An O atom (bonded to 1 Ga and 3 Zn at 1.87 to 2.12 Å) in amorphous GaZnO_x (Ga/Zn = 1/1) (melt-quench model no. 8, without defects) was studied in r2SCAN with semicore states (remark: such values missed their lab check; a learned potential made the glass), where its quadrupole coupling C_Q of ¹⁷O equals 2.43 MHz.

Within TASK, interstitial potassium near the interface between Si4O5N2 and Si(001) (0.3 Å into the Si from interface 2, bonded to 1 H + 2 N + 6 O at charge +1, bonded to 1 H + 2 N + 2 O + 2 Si at charge -1) (remark: one site in one model; shallow levels aren't counted; its depth differs with its charge) is found to have a stable charge across the gap of Si of 1 e.

the conversion of H3PO4 and Ge(OH)2(GeH3)(OGeH3) to P(O)(OH)2(OGe(OH)2(GeH3)) and GeH3(OH) in aqueous medium (undissociated solutes at 1 mol L⁻¹ in pure water, no explicit solvent molecules) was studied in r2SCAN-D4/SMD//B3LYP-D4 (remark: checked against only a few measurements), where its Gibbs energy of reaction at 25 °C equals -10.4 kJ/mol.

Within ωB97X-D3(BJ), gaseous MoO2(SiHCl2)I (remark: a species has a lower, rearranged form) is found to have a dipole moment of 1.06 D.

Within HSE06, a gallium vacancy near the interface of Al2SiO5 with the (0001) surface of GaN (1.5 Å deep in GaN from interface 2, the N-polar (000-1) face of GaN in contact with Al2SiO5, 4-fold N coordinated) (remark: one site in one model; the defect moves or rebonds away from this site; includes a wider rearrangement of the stack; not converged with the cell's size; this method missed its lab check; includes rebonding) is found to have a vertical level above valence band of GaN (charge +3 to +2) of 2.49 eV, a relaxation energy after the vertical transition (charge +3 to +2) of 1.12 eV, a vertical level above valence band of GaN (charge +2 to +3) of -0.01 eV, a relaxation energy after the vertical transition (charge +2 to +3) of 1.38 eV and a mass-weighted displacement ΔQ between the charge states (+3/+2) of 5.3 amu^½ Å.

An O atom (of a hydroxyl; neighbours Zn at 1.99 Å (which has 5 O), In at 2.25 Å (6 O), In at 2.33 Å (5 O); H at 0.988 Å; 0.99 Å from the defect) at interstitial H (charge +1; as a hydroxyl; nearest metals Zn at 2.5 Å, In at 2.8 Å, In at 2.9 Å, In at 2.9 Å and In at 3.0 Å) in amorphous In-Ga-Zn-O (In:Ga:Zn = 10:1:1) was studied in HSE06 ΔSCF on r2SCAN geometries (remark: a learned potential made the glass; without the cell's charged background, about 0.2 eV higher per unit of positive charge), where its core-level O 1s binding-energy shift (relative to its element's mean in the defect-free film) equals 1.44 eV.

Substitutional C on the Si site at the Si-core vacancy-type Frank partial in carborundum (SiC) in P63mc (polytype 4H, Burgers vector b = 1/4[0001], line sense ⟨11-20⟩, fault lying in (0001), best core structure located, defects 12.3 Å apart along the core) was studied in HSE06 on r2SCAN geometries (remark: not checked against measurements), where its most stable charge state (at the core, Fermi level at mid-gap) equals 0.00 e, its most stable charge state (in the bulk, Fermi level at mid-gap) equals 0.00 e and its transition level above the bulk valence band (+2/0, at the core) equals 1.11 eV.

The reaction PH2* + H* → PH* + H2(g) (elimination from an adsorbed fragment; the group's H leaves with the other site's H) at a threefold atom at the trench's edge and the dimer atom that it bears (Ga-PH2 and As-H) on otherwise clean (001) surface of GaAs in the β2(2×4) structure (lateral cell area of 2.55 nm²) was studied in transition-state theory on HSE06-D3(BJ)//r2SCAN+rVV10 (remark: not checked against measurements), where its log10 of the rate constant of crossing the barrier in s⁻¹ (400 °C) equals -4.7, its log10 of the rate constant of crossing the barrier in s⁻¹ (550 °C) equals -1.5 and its log10 of the rate constant of crossing the barrier in s⁻¹ (700 °C) equals 0.8.

The band of the O-H stretch of hydrogen-bonded OH bonded to three Hf (one mode per cell) at the reacting site after the step O-H* + O-MoO2Cl* → (O)2MoO2* + HCl (earlier: MoO2Cl2 binds at O-H and loses Cl as HCl) on hydroxylated monoclinic HfO2(-111), with 2.3 terminal OH and 2.3 bridging OH per nm² (1.3 nm² cell) was studied in r2SCAN+rVV10 (remark: such values missed their lab check in r2SCAN+rVV10; other bonds also changed, which the equation doesn't show; the product may have lower forms), where its harmonic wavenumber equals 3619 cm-1 and its harmonic wavenumber with D in place of H equals 2634 cm-1.

the sublimation 1/2 Al2(tBu)4(CH5N2)2(s) → AlC9H23N2(g) (CH5N2 has SMILES CN[NH-]) (hypothetical molecular crystal isostructural with its gallium counterpart, space group P21/c, 4 formula units per primitive cell) was studied in rev-vdW-DF2 (remark: this method missed its lab check on differences between like compounds; this functional's sublimation energies depend on the pseudopotentials), where its static sublimation energy (no vibrations) equals 168.2 kJ/mol and its sublimation enthalpy at 298 K (estimated as the static energy minus 2RT) equals 163.3 kJ/mol.

A Si atom (bonded to 3 O at 1.61 to 1.62 Å and 1 B at 2.09 Å; bonded to the added B; 0.3 Å into the Si from the interface) at a Si dangling bond (backed by three Si, a model of the Pb1 centre) with B in place of the Si (charge 0; 1.1 Å into the Si from the interface) in a stack of SiO2 on (001)-oriented Si was studied in r2SCAN ΔSCF on HSE06 geometries (remark: atoms' shifts narrowly missed their lab check; one small model of the interface; the frozen core made Si's shifts 12% too large in test molecules), where its core-level Si 2p binding-energy shift (relative to the same atom without the defect) equals -0.12 eV.

An O atom (neighbours Ga at 1.96 Å (which has 4 O), Ga at 1.97 Å (4 O), In at 2.18 Å (5 O), In at 2.38 Å (6 O); 2.25 Å from the defect) at an O vacancy (charge +2; the missing O was bonded to 1 In and 2 Ga; nearest metals Ga at 2.1 Å, In at 2.3 Å, Ga at 3.1 Å, Ga at 3.5 Å and In at 3.6 Å) in amorphous In-Ga oxide (In:Ga = 1:5) was studied in LAK on r2SCAN geometries (remark: such values missed their lab check; a learned potential made the glass), where its quadrupole coupling C_Q of ¹⁷O equals 3.55 MHz and its field-gradient asymmetry η equals 0.74.

Within DD-PBE0, substitutional H on an O site in amorphous In-Ga-Sn-Zn oxide, In:Ga:Sn:Zn = 2:1:1:2 (remark: a learned potential made the glass; not checked against measurements) is found to have a standard deviation over sites of the reaction energy per H of filling the vacancy from H2 gas (charge 0 when empty and +1 when filled, Fermi level at the conduction band minimum) of 0.31 eV and a standard deviation over sites of the reaction energy per H of filling the vacancy from H2 gas (charge +2 when empty and +1 when filled, Fermi level at the conduction band minimum) of 0.53 eV.

the reaction Mo(PF3)4* → Mo(PF3)3* + PF3* on Mo/Si-terminated tetragonal MoSi2(110) was studied in rev-vdW-DF2 (remark: this method puts whole depositions too far uphill; a ligand is bound by another atom than usual), where its reaction energy (each species adsorbed separately) equals -1.22 eV.

The Ti_Zr–Si_Zr center in monoclinic zirconium(IV) oxide in P21/c (charge +1, spin 1/2, about C1 symmetry, nucleus: Zr with 7 O at 2.04 to 2.28 Å, 2.18 Å from the atom with the most spin) was studied in PBEsol on HSE06 geometries (remark: a lower, rearranged state exists), where its quadrupole coupling eQVzz/h of ⁹¹Zr equals -30.8 MHz and its net spin on the atom (in its Voronoi cell) equals -0.001 electrons.

Within HSE06 ΔSCF on r2SCAN+rVV10 geometries, an O atom (in a molecule with no bond to the surface; bonded to H and O; accepting an H bond from O, donating an H bond to O) of intact adsorbed H2O2 on hydroxylated α-Al2O3(0001) surface with 15.3 bridging OH groups per nm² (areal coverage of 0.73 per square nanometer) (remark: less sure, as electrons probably drifted into a level that the hole pulls down) is found to have a core-level O 1s binding energy (from the vacuum level of the adsorbate-free surface, calibrated to one measured line) of 538.23 eV and a core-level O 1s binding-energy shift (relative to the substrate's own line) of 4.08 eV.

Within DD-PBE0 on HSE06 geometries, the point defect Pb_Ga in monoclinic gallium sesquioxide (charge 0, spin 1/2, on the Ga site with 6 O at a mean 2.00 Å, about Cs symmetry, nucleus: Ga with 4 O at 1.81 to 1.85 Å, 3.44 Å from the atom with the most spin, mean of 2 alike) (remark: this charge is never the stable one) is found to have a quadrupole coupling eQVzz/h of ⁶⁹Ga of 22.8 MHz and a net spin on the atom (in its Voronoi cell) of 0.004 electrons.

Within DD-RSH-CAM, the point defect Ge_Zn in MgZn3Se4 in P-43m (ordered phase of the alloy) (remark: a charge may not be stable) is found to have a transition level above valence band (+2/+1) of 1.66 eV, a transition level below conduction band (+2/+1) of 1.71 eV, a transition level above valence band (+1/0) of 1.85 eV and a transition level below conduction band (+1/0) of 1.52 eV.

Within r2SCAN+rVV10//rev-vdW-DF2, the reaction CH3CH2I* → CH3CHI* + H* on Ru(0001) precovered with 1.3 dmpd per nm² (1.59 nm² cell, dmpd: 2,4-dimethylpentadienyl) (remark: the same calculation in rev-vdW-DF2 missed its lab check on clean surfaces' barriers; only an estimate, as no saddle converged; further bonds break past the saddle) is found to have an activation barrier from the adsorbed reactant of 0.89 eV and a reverse activation barrier from the separately adsorbed products of 0.94 eV.

outward diffusion of O at the Pd(111) surface (the most weakly bound atom of an adsorbed layer of 10.1 O atoms/nm² (6 per cell), with the others left on the surface, from its most stable site up to 2.15 Å deep to that on the surface) was studied in r2SCAN+rVV10 on rescaled rev-vdW-DF2 geometries (remark: not checked against measurements; a host atom moved far off its site; metastable, as a structure with a displaced host atom lies lower; the highest saddle may be that of a move along the surface; the saddle leads to a state with another adatom moved), where its overall barrier (without zero-point energy) equals 0.94 eV.

a 3-atom Nb cluster on bare Si(100), with buckled dimers (p(2×2)) (lowest form found, unreacted with the surface) was studied in rev-vdW-DF2 (remark: the same calculation in r2SCAN+rVV10 missed its lab check; may include a change of the surface itself; an atom lies within the surface; a much lower form may have been missed; rests on an intact structure that is metastable against reacting with the surface; the flat form isn't level), where its energy per atom relative to the bulk metal equals 0.91 eV.

Within LAK on r2SCAN geometries, Cl-substituted CdTe (F-43m, 6.25% Cl occupancy on the Te site, 9.0×10²⁰ cm⁻³) (neutral dopants in a periodic supercell, lattice constants fixed at the undoped r2SCAN+rVV10 values, without SOC) (remark: not checked against measurements; the Fermi level is uncertain; the sampled k-points may miss some valleys) is found to have a Fermi level above the conduction band edge of 1.043 eV.

The band of the Hf-N stretch of NH2 bonded to Hf (one mode per cell) at the reacting site before the step N-HfCl2(NH2)* + NH3 → N-HfCl(NH2)2* + HCl (earlier: HfCl4 binds at N-H and loses Cl as HCl, then NH3 replaces the grafted group's Cl with NH2, releasing HCl) on β-Si3N4(0001) functionalized with NH2 at 6.0/nm² and NH at 6.0/nm² (A_cell = 1.5 nm²) was studied in PBEsol, where its mean length of the stretching bonds equals 2.118 Å.

Within r2SCAN on HSE06 geometries, the Mg_In–Al_In center in bixbyite diindium trioxide (charge 0, spin 1/2, on the In site with 6 O at a mean 2.18 Å and the In site with 6 O at a mean 2.19 Å, about C1 symmetry, nucleus: In with 6 O at 2.13 to 2.35 Å, 2.35 Å from the atom with the most spin) (remark: a lower, rearranged state exists) is found to have a quadrupole coupling eQVzz/h of ¹¹⁵In of 178 MHz and a net spin on the atom (in its Voronoi cell) of -0.005 electrons.